DFT results

In vacancy near the Al2O3/cation-terminated In0.5Ga0.5As(001) interface, 9.3 Å into the In0.5Ga0.5As from interface 2, the lower cation-terminated (001) face of In0.5Ga0.5As against Al2O3, at a site bonded to 4 As; TASK (remark: one site in one model; a metastable level in HSE06; the same calculation in HSE06 missed its lab check); defect transition level (-1/-2) above E_V of In0.5Ga0.5As: 0.30 eV
a-InGaZnO (In:Ga:Zn = 5:1:6), 6 Ga atoms, quenched structure 6, no defects; LAK on r2SCAN geometries (remark: such values missed their lab check; a learned potential made the glass); mean absolute ⁷¹Ga quadrupolar coupling constant C_Q over all sites: 17.1 MHz; ⟨abs(C_Q)⟩ of ⁷¹Ga over the 5 sites with 4 Ga–O bonds each: 17.1 MHz
Si(100)-(2×1), with one NH2 and one H on each dimer, and every NH2 on the same side of the row, band of the wag of NH2 bonded to Si (2 modes per cell) at the reacting site after the step N-H* + HfCl4 → N-HfCl3* + HCl, 1.2 nm² cell; r2SCAN+rVV10 (remark: not checked against measurements; the product may have lower forms); infrared intensity per cell for polarization perpendicular to the surface: 40 km/mol
amorphous Ga-Zn mixed oxide with a molar Ga-to-Zn ratio of 5:1, O atom (bonded to 2 Ga and 1 Zn at 1.83 to 2.01 Å), quenched structure 7, no defects; LAK on r2SCAN geometries (remark: such values missed their lab check; a learned potential made the glass); ¹⁷O C_Q: 6.04 MHz
beta-Ga2O3, Be_Ga, tetrahedral Ga site, +1 charge state, free-carrier scattering neglected, directionally averaged; HSE06 (partly with r2SCAN force constants) + T-matrix and Boltzmann transport (remark: the same calculation in r2SCAN missed its lab check on dopants that give free carriers; the defect's scattering is probably a little low); κ_L at room temperature with 1 × 10¹⁷ defects/cm³: 16.2 W m-1 K-1; lattice thermal conductivity κ_L (300 K, 1e18 defects/cm³): 16.2 W m-1 K-1; phonon thermal conductivity at room temperature and a defect density of 1 × 10¹⁹ cm⁻³: 15.7 W m-1 K-1; lattice thermal conductivity at room temperature for a defect concentration of 1 × 10²⁰ cm⁻³: 12.8 W m-1 K-1; κ_L at room temperature with 1 × 10²¹ defects/cm³: 6.76 W m-1 K-1
monoclinic HfO2 in P21/c, Sr on Hf's site next to Zr on Hf's site, charge -1, spin 1/2, about C1 symmetry, nucleus: O with 1 O at 2.09 Å and 4 Hf at 2.18 to 2.42 Å, 2.09 Å from the atom with the most spin; HSE06 hybrid DFT; ¹⁷O HFC principal value A_ii (lowest in magnitude): -15.1 MHz; oxygen-17 hyperfine interaction tensor eigenvalue with the middle absolute value: -16.2 MHz; principal component of A(¹⁷O) with the largest absolute value: -213 MHz; core contribution to the ¹⁷O Fermi contact term: 56.2 MHz
low-cristobalite SiO2(101) (single-silanol coverage: 4.9 nm⁻²), band of the rock of CH3 bonded to Si (mixed with the antisymmetric Si-C stretch of CH3 bonded to Si; the 3rd highest in wavenumber of 3 such; one mode per cell) at the reacting site before the step O-SiMe3* + BCl3 → O-BCl2* + SiMe3Cl (earlier: SiMe3(NMe2) binds at O-H and loses NMe2 as HNMe2), in-plane cell area of 1.6 nm²; rev-vdW-DF2 (remark: not checked against measurements); infrared intensity per cell for polarization perpendicular to the surface: 0.8 km/mol
amorphous In-Zn mixed oxide with a molar In-to-Zn ratio of 5:1, O atom (bonded to 3 In and 1 Zn; 3.33 Å from the defect) at an O vacancy holding two H (charge 0; as two H on metals; the missing O was bonded to 3 In; nearest metals In at 1.8 Å, In at 2.2 Å, In at 2.3 Å, In at 3.1 Å and In at 3.3 Å); r2SCAN meta-GGA (remark: not checked against measurements; a learned potential made the glass; includes a lasting rearrangement of the glass; with the core hole its sign may differ); initial-state O 1s core-level binding energy shift relative to the O average in the defect-free film: 0.46 eV; initial-state oxygen 1s core-electron binding energy minus that of the same atom without the defect: -0.08 eV
rutile TiO2 in P42/mnm, Os on Ti's site, net spin 0 μB at charge +4 and 1 μB at charge +3; DD-r2SCAN (remark: an unsure charge correction; depends on the cell's size; from an extrapolated curve; such barriers missed their lab check, and real ones can be far lower); classical barrier for electron capture at charge state +4 (configuration-coordinate diagram): 1.23 eV
amorphous In-Ga mixed oxide with a molar In-to-Ga ratio of 1:2, O atom (neighbours Ga at 1.88 Å (which has 4 O), Ga at 1.93 Å (4 O), In at 2.12 Å (6 O); 2.1 Å from the defect) at an O vacancy (charge +2; the missing O was bonded to 3 In and 1 Ga; nearest metals Ga at 2.3 Å, In at 2.3 Å, In at 2.4 Å, In at 2.7 Å and Ga at 2.9 Å), 1 eV line broadening, absolute energy scale set by the measured peak of ZnO; r2SCAN with a full core hole (remark: such values missed their lab check; a learned potential made the glass); O K-edge absorption threshold (taken at a cross-section of 0.25 Mb): 532.55 eV; normalized first moment of the O K-edge XAS spectrum over 528–548 eV: 538.58 eV; X-ray absorption peak energy E_p (O K edge, 1st of 2 peaks): 534.3 eV; position of the 2nd of 2 oxygen K-edge absorption peaks: 538.0 eV
reaction SiH2Cl2* → SiH2Cl* + Cl* on Si-terminated Mo3Si(110) precovered with 3.0 CO per nm², in-plane cell area 1.35 nm²; RPBE//rev-vdW-DF2 (remark: an adsorbed state may be short-lived; it may split as it lands); energy barrier for the surface reaction from the adsorbed initial state: 0.38 eV
Sb substituting for Si at the coincidence interface of C54 TiSi2(001) with bcc Ta(110), one solute atom per 1.18 nm², matched at 6:15 surface cells, rotated by 10.7°, Ta strained by 1.6% and 0.2%, with a the shortest axis and c the longest; r2SCAN meta-GGA (remark: not checked against measurements; an idealized interface, with no sites tried inside the Ta; the conductor would break within itself first); free-surface segregation energy from a substitutional site in bulk TiSi2, solute on the Ta fracture surface (negative if bound): -2.05 eV